DFT results

| Formula | Symmetry | Case | Theory | Remark | Result |
|---|---|---|---|---|---|
| bare β-Si3N4(0001) | - | F atom (in F3Si; bonded to Si, and to Si of the surface) of reacted SiF4 (split into F3Si (on N and Si) and F (on Si)), coverage 0.67 per nm² | r2SCAN ΔSCF on r2SCAN+rVV10 geometries | not checked against measurements; the surface is metastable, as it has a lower form; other products may be lower | F 1s core-electron binding energy shift (ΔCEBE) relative to F bound to Si in an isolated SiF4 molecule 0.21 eV; initial-state component of the F 1s binding energy shift with respect to F bound to Si in gaseous SiF4 2.45 eV; F 1s core-level shift minus its initial-state part, relative to F bonded to Si in gas-phase SiF4 -2.24 eV |
| monoclinic hafnium dioxide | P21/c, No. 14 | Ba–F defect pair (Ba_Hf–F_O), charge -1, on the O site with 3 Hf at 2.04 to 2.14 Å, atom: F with 2 Hf at 2.05 to 2.19 Å, 2 O at 2.39 to 2.56 Å and 1 Ba at 2.42 Å, part of the defect | r2SCAN ΔSCF | such values missed their lab check, which had only other elements | F 1s BE shift referenced to the fluorine-on-oxygen defect with charge +1 -0.78 eV; initial-state component of the F 1s XPS chemical shift, referenced to fluorine substituting for oxygen in the +1 charge state -0.83 eV; final-state component of the F 1s CLS (vs. F_O with q = +1) 0.05 eV |
| pristine p(2×2)-reconstructed Si(100) with buckled dimers | - | F atom (bonded to Si of the surface; one of 3 alike) of reacted ClF3 (split into Cl (on Si) and 3 × F (on Si)), adsorbed at an areal density of 0.85/nm² | PBEsol ΔSCF on r2SCAN+rVV10 geometries | not checked against measurements; other products may be lower | ΔBE F 1s vs. gaseous ClF3 reference averaged over 3 F atoms bonded to Cl -2.74 eV |